Calculated properties

formula; space group; theory; result
K8Li3Cr4O16; P1; r2SCAN+U; "average Bader volume of K 19.8 Å^3; average Bader volume of Li 3.1 Å^3; average Bader volume of Cr 7.6 Å^3; average Bader volume of O 18.3 Å^3"
monoclinic LiAgCuF₆; C2/c; DFT (r2SCAN); "electron effective mass at 21° from [101] 1.2 m_0; electron effective mass at 14° from [10−1] 6.2 m_0"